Simulation summary

crystal  system  method  remark  result
gas-phase protolysis TaH3Cp2 + N2H4 → TaH2(NH2NH)Cp2 + H2  -  PW6B95-D3(BJ)//ωB97X-D3(BJ)  the same calculation in ωB97M-V missed its lab check on transition metals' reaction enthalpies  enthalpy change of the reaction at 298 K 11.8 kJ mol⁻¹
gas-phase protolysis ScCp2Cl + HCl → ScCpCl2 + CpH  -  PW6B95-D3(BJ)//ωB97X-D3(BJ)  the same calculation in ωB97M-V missed its lab check on transition metals' reaction enthalpies  enthalpy change of the reaction at 298 K 7.1 kJ mol⁻¹
gas-phase protolysis Pt(CH3)2CpCl + HCl → Pt(CH3)CpCl2 + CH4  -  PBE0-D3(BJ)//ωB97X-D3(BJ)  the same calculation in ωB97M-V missed its lab check on transition metals' reaction enthalpies  enthalpy change of the reaction at 298 K -47.7 kJ mol⁻¹
gas-phase reaction Hf(N(CH3)2)3Cp + cyclo[OSiH2OSiH2] → Hf(OSiH2OSiH2(cyclo[CHCHCHCHCH]))(N(CH3)2)3  second reactant: a molecular model of a siloxane ring of two Si; surface modeled: silica  PW6B95-D3(BJ)//ωB97X-D3(BJ)  not checked against measurements  enthalpy change of the reaction at 298 K -62.2 kJ mol⁻¹
the gas-phase protolysis NiHCl + H2 → NiH2 + HCl  -  ωB97M-V//ωB97X-D3(BJ)  this method missed its lab check on transition metals' reaction enthalpies; a ground state's spin is unsure  enthalpy change of the reaction at 298 K 135.0 kJ mol⁻¹; molar Gibbs energy change on reaction at 100 °C and a pressure of 1 bar 130.6 kJ mol⁻¹; molar Gibbs energy change on reaction at 200 °C and a pressure of 1 bar 129.7 kJ mol⁻¹; molar Gibbs energy change on reaction at 300 °C and a pressure of 1 bar 128.9 kJ mol⁻¹; molar Gibbs energy change on reaction at 400 °C and a pressure of 1 bar 128.3 kJ mol⁻¹
addition MoO$_2$Cl$_2$(g) + N$_2$H$_4$(g) → MoO(NH$_2$NH)(OH)Cl$_2$(g)  -  PW6B95-D3(BJ)//ωB97X-D3(BJ)  not checked against measurements  enthalpy change of the reaction at 298 K -45.1 kJ mol⁻¹
gas-phase reaction RhF$_6$ + H$_2$O$_2$ → Rh(OOH)F$_5$ + HF  -  PW6B95-D3(BJ)//ωB97X-D3(BJ)  the same calculation in ωB97M-V missed its lab check on transition metals' reaction enthalpies; spin-contaminated; a ground state's spin is unsure; a species has a lower, rearranged form  enthalpy change of the reaction at 298 K -158.8 kJ mol⁻¹
bimolecular gas-phase exchange Ti(CH$_3$)Cl$_3$ + SiH$_2$Cl$_2$ → TiHCl$_3$ + SiHCl$_2$CH$_3$  -  CCSD(T)//ωB97X-D3(BJ)  not checked against measurements  enthalpy change of the reaction at 298 K 4.1 kJ mol⁻¹
the gas-phase protolysis Pt(OH)Cl(CO)2 + H2O → Pt(OH)2(CO)2 + HCl  -  r²SCAN-D4//ωB97X-D3(BJ)  the same calculation in ωB97M-V missed its lab check on transition metals' reaction enthalpies  enthalpy change of the reaction at 298 K 76.3 kJ mol⁻¹
gas-phase protolysis Sc(Me-amd)3 + HCl → Sc(Me-amd)2Cl + HMe-amd  HMe-amd: N,N'-dimethylacetamidine, Me-amd: N,N'-dimethylacetamidinate  PBE0-D3(BJ)//ωB97X-D3(BJ)  the same calculation in ωB97M-V missed its lab check on transition metals' reaction enthalpies  enthalpy change of the reaction at 298 K -51.4 kJ mol⁻¹
gas-phase silylation Cu(iPr-amd) + SiHCl3 → Cu(SiCl3) + HiPr-amd  HiPr-amd: N,N'-diisopropylacetamidine, iPr-amd: N,N'-diisopropylacetamidinate  ωB97M-V//ωB97X-D3(BJ)  not checked against measurements  enthalpy change of the reaction at 298 K -19.1 kJ mol⁻¹; molar Gibbs energy change on reaction at 100 °C and a pressure of 1 bar -25.6 kJ mol⁻¹; molar Gibbs energy change on reaction at 200 °C and a pressure of 1 bar -27.3 kJ mol⁻¹; molar Gibbs energy change on reaction at 300 °C and a pressure of 1 bar -29.0 kJ mol⁻¹; molar Gibbs energy change on reaction at 400 °C and a pressure of 1 bar -30.6 kJ mol⁻¹
gas-phase silylation MgCp2 + SiH4 → Mg(SiH3)Cp + CpH  -  ωB97M-V//ωB97X-D3(BJ)  not checked against measurements  enthalpy change of the reaction at 298 K 126.2 kJ mol⁻¹; molar Gibbs energy change on reaction at 100 °C and a pressure of 1 bar 107.1 kJ mol⁻¹; molar Gibbs energy change on reaction at 200 °C and a pressure of 1 bar 102.1 kJ mol⁻¹; molar Gibbs energy change on reaction at 300 °C and a pressure of 1 bar 97.2 kJ mol⁻¹; molar Gibbs energy change on reaction at 400 °C and a pressure of 1 bar 92.4 kJ mol⁻¹